Calculated properties

[GGA-PBEsol] Sr3Sc2O5S [P4/mmm], +1.5% biaxial strain in the (001) plane (remark: without LO-TO splitting): highest phonon wavenumber at q = 0 (without LO–TO splitting) = 735 cm-1
[HSE06 hybrid DFT] NbMoPd [P4/nmm, No. 129], ε_biax = -2% in the (001) plane (remark: without LO-TO splitting): highest phonon wavenumber at q = 0 (without LO–TO splitting) = 289 cm-1
[GGA-PBEsol] ReCoGe [P6_3/mmc, No. 194] (remark: without LO-TO splitting): highest phonon wavenumber at q = 0 (without LO–TO splitting) = 289 cm-1
[r2SCAN meta-GGA] MgSc2HfO6 [R3] (remark: without LO-TO splitting): highest phonon wavenumber at q = 0 (without LO–TO splitting) = 676 cm-1